Computed values

DFT (PBEsol) run on W₅Nb₃ in Im3̄m, neutral W monovacancy (V_W) (next to 8 W), 32-site supercell, μ_Nb at the Nb-rich limit finished: defect formation energy = 5.11 eV